Computed values

Q: What does PBE give for FeGe (space group C2/m)?
A: The formation energy is -0.1 eV/atom.

Task: estimate the r²SCAN result for Na$_4$Co$_3$O$_8$ (space group P1, No. 1).
Answer: formation energy -1.3 eV/atom

Task: estimate the r²SCAN result for Ti2GeN (space group P63/mmc).
Answer: formation energy -1.3 eV/atom

Task: estimate the r2SCAN+U result for NdAc3Fe4O12 (space group P42/mmc).
Answer: formation energy -2.8 eV/atom

Q: What does r2SCAN+rVV10 give for Ra$_4$S$_3$ (space group Pm$\bar{3}$m, No. 221)?
A: The formation energy is -1.9 eV/atom.

Task: estimate the r2SCAN+rVV10 result for K$_2$TiS$_3$ (space group Cmcm, No. 63).
Answer: formation energy -1.6 eV/atom

Q: What does r2SCAN+rVV10 give for AlNbO$_4$ (space group Pnnm, No. 58)?
A: The formation energy is -3.1 eV/atom.

Task: estimate the r²SCAN result for SrCoOS (space group P6$_3$mc, No. 186).
Answer: formation energy -1.8 eV/atom

Q: What does r2SCAN+U give for KVF$_4$ (space group Pnma, No. 62)?
A: The formation energy is -3.2 eV/atom.

Task: estimate the PBE result for ZnMnO$_3$ (space group Pnma, No. 62).
Answer: formation energy -1.5 eV/atom

Q: What does r2SCAN+rVV10 give for RbSc$_2$SbSe$_5$ (space group P2$_1$/m, No. 11)?
A: The formation energy is -1.5 eV/atom.

Task: estimate the r²SCAN result for Li$_3$MnFe$_4$O$_8$ (space group P1, No. 1).
Answer: formation energy -1.8 eV/atom